r²SCAN predicts that the ordered Mg0.875Cd0.0625Zn0.0625O(001) surface (space group P4/mmm, No. 123) has a surface energy σ of 0.97 J/m^2.

r²SCAN predicts that the (0001) surface of Mg2BeB3CN (space group P3m1) has a surface energy σ of 0.86 J/m^2.

r²SCAN gives the Nb2MoSe(001) surface (space group P4/nmm, No. 129) a surface energy σ of 0.08 J/m^2.

r²SCAN predicts that the (151) surface of Cr5C4N (space group Amm2) (no spin) has a surface energy σ of 3.59 J/m^2.